[r2SCAN] Ge₂SSe (space group P2₁/m, #11) (remark: doubtful): hole mass (harmonic mean over directions) = 0.458 m_e
[SCAN] Ga₂TeS (space group R3m, #160), 2D form, thickness of 2 layers: hole mass (harmonic mean over directions) = 0.185 m_e
[LDA] ZnSiO₃ (space group C2/m, #12) (remark: doubtful): hole mass (harmonic mean over directions) = 2.005 m_e
[PBEsol] Sr₂ZnTeO₆ (space group Fm-3m, #225) (remark: doubtful): hole mass (harmonic mean over directions) = 1.071 m_e
[PW91] Al₆As₂PSb₃ (space group Cm, #8): hole mass (harmonic mean over directions) = 0.204 m_e
[PBE+D3(BJ)] InSbSeTe2 (space group R3m), sheet, 3 layers (remark: doubtful: the gap is so narrow that the bands may be inverted): hole mass (harmonic mean over directions) = 0.735 m_e
[optB88-vdW] YInGa2Al2N6 (space group Cm): hole mass (harmonic mean over directions) = 1.299 m_e
[revPBE] Cs₄TeSe₅ (space group Cm, #8): hole mass (harmonic mean over directions) = 2.476 m_e
[PBEsol] Li₈SiGeO₈ (space group Amm2, #38) (remark: doubtful): hole mass (harmonic mean over directions) = 2.853 m_e
[SCAN] Ge₂CO₂ (space group I-4m2, #119), 2D form, thickness of 3 layers (remark: doubtful): hole mass (harmonic mean over directions) = 0.525 m_e
[PBE+D3(BJ)] epsilon-InSe (space group P-6m2), sheet, 2 layers: hole mass (harmonic mean over directions) = 2.335 m_e
[PBE+D3] In6Se5S (space group Cm), sheet, 2 layers: hole mass (harmonic mean over directions) = 2.212 m_e
[PBE+D3(BJ)] tetradymite-type Sb₂SeTe₂, 2D form, thickness of 3 layers (remark: doubtful: the gap is so narrow that the bands may be inverted): hole mass (harmonic mean over directions) = 1.600 m_e
[PBEsol] ZrGe₂O₆ (space group C222, #21) (remark: doubtful): hole mass (harmonic mean over directions) = 2.843 m_e
[PBEsol] K₂AgAuO₄ (space group P-1, #2) (remark: doubtful: the gap is so narrow that the bands may be inverted): hole mass (harmonic mean over directions) = 1.450 m_e
[PBE] LuScTaNbO₈ (space group P2, #3) (remark: doubtful): hole mass (harmonic mean over directions) = 2.425 m_e